Computed values

Calculations on the [-111] step on the (211) surface of W (space group Im-3m) (no reconstruction, monolayer-high) with r²SCAN+rVV10 on rescaled PBEsol geometries (remark: not checked against measurements; not converged with the slab's thickness or the k-mesh; not resolved from the numerical error) yield a step-step repulsion coefficient A (in an energy per length of A/w² for terraces of width w) of -566 meV Å.

With LDA on rescaled PBEsol geometries, we obtain for the [011] step on the (100) surface of Ni (space group Fm-3m) (no reconstruction, monolayer-high) (remark: not checked against measurements; fitted to a few narrow terraces) a step-step repulsion coefficient A (in an energy per length of A/w² for terraces of width w) of 65 meV Å.

With RPBE on rescaled PBEsol geometries, we obtain for the non-close-packed step running along [11-2] on the (111) surface of Al (space group Fm-3m) (no reconstruction, monolayer-high) (remark: not checked against measurements; not resolved from the numerical error) a step-step repulsion coefficient A (in an energy per length of A/w² for terraces of width w) of 19 meV Å.